DFT results

Task: estimate the r²SCAN+rVV10 result for the reaction Zn-O + H2O → Zn-OH + H-O of one molecule with one Zn-O bond in vitreous Zn2SiO4 (one representative scissile bond (1.96 Å), attacked Zn centre bound to 4 O, leaving-group O bound to 1 Si and 2 Zn at 113° and 121° to the scissile bond) (remark: a learned potential made the glass; other bonds change too).
Answer: zero-point correction to the energy of the molecule beside the bond before it reacts (relative to the free gas and the empty glass) 0.12 eV, zero-point correction to the transition-state energy (relative to the free gas and the empty glass) 0.03 eV and zero-point correction to the reaction energy (from the free gas and the empty glass) 0.14 eV